With DFT (PBEsol), we obtain for rhombohedral ordered In$_{0.4}$Al$_{0.6}$P (space group R3m, #160) (using the Ga$_{2}$Al$_{3}$P$_{5}$ cell parameters) a harmonic average of the effective mass of holes over crystal directions of 0.317 m_0.

With r²SCAN+D3(BJ), we obtain for triclinic C$_{4}$H$_{10}$Se (space group P1, #1) (under biaxial strain of +1.5% in the (010) plane, other dimensions fixed) (remark: doubtful) an effective mass of electrons of 1.04 m_0.